Computed values

At the r2SCAN on r2SCAN+rVV10 geometries level, a vacuum-separated Hf0.5Zr0.5O2 (010) slab containing 2 cation planes and constructed from the non-centrosymmetric orthorhombic structure (space group Pca2_1) (P along c, Hf and Zr ordered on alternate planes, F substituted for 2 O per 27 Å² on each face, 2 F per O removed) (remark: not checked against measurements; it may have no barrier to the lower form; only metastable) shows a surface energy γ (mean of both faces, relative to the crystal and free HF and H2O at 0 K) of -1.02 J m-2, an energy with respect to the bulk monoclinic (P21/c) phase and isolated HF and H2O molecules at 0 K of -792.9 meV per cation and an unsigned vacuum potential jump ΔV_vac between opposite faces of 0.00 eV.
At the PBEsol on r2SCAN+rVV10 geometries level, a freestanding ZrO2 membrane with (011) faces and 8 cation layers, derived from the monoclinic P21/c polymorph (3 substitutional (NH)_O per 38 Å² of each surface) (remark: not checked against measurements) shows a surface energy γ (mean of both faces, relative to the crystal and free NH3 and H2O at 0 K) of 2.63 J m-2, an energy with respect to the bulk monoclinic (P21/c) phase and isolated NH3 and H2O molecules at 0 K of 779.3 meV per cation and an energy per O-to-NH exchange on the clean film by reaction with NH3 and loss of H2O (products minus reactants) of 0.902 eV.
According to r2SCAN on r2SCAN+rVV10 geometries, a vacuum-separated HfO2 (001) slab containing 6 cation planes and constructed from the non-centrosymmetric orthorhombic structure (space group Pca2_1) (polar axis: c, biaxial strain: +1.5%, adsorbates per 27 Å² cell: 1 OH⁻ (positive face) + 1 H⁺ (negative face)) (remark: not checked against measurements) has a surface energy γ (mean of both faces, relative to the equally strained crystal and free H2O at 0 K) of 1.34 J m-2, an energy relative to the bulk monoclinic (P21/c) phase without strain and free H2O at 0 K of 454.7 meV per cation and a total energy of the uncleaved crystal at matching strain relative to that of undeformed monoclinic bulk (space group P21/c) of 77.1 meV per cation.
At the r2SCAN on r2SCAN+rVV10 geometries level, an unsupported monoclinic θ-Al2O3(-201) film (C2/m, 8 cation layers) (Miller indices referred to a 11.8 × 2.9 × 5.6 Å cell, clean surface) (remark: not checked against measurements) shows a surface energy γ (mean of both faces) of 1.43 J m-2, an energy relative to the bulk α (corundum, R-3c) phase of 283.5 meV per cation, an energy of the crystal that it was cut from relative to the bulk α (corundum, R-3c) phase of 54.6 meV per cation and an unsigned vacuum potential jump ΔV_vac between opposite faces of 0.00 eV.
At the r2SCAN+rVV10 level, a free-standing α-PbO2-type (Pbcn) TiO2(110) slab with 5 cation layers (Miller indices referred to a 4.5 × 5.5 × 4.9 Å cell, clean surface) (remark: not checked against measurements) shows a surface energy γ (mean of both faces) of 1.41 J m-2 and an unsigned vacuum potential jump ΔV_vac between opposite faces of 0.02 eV.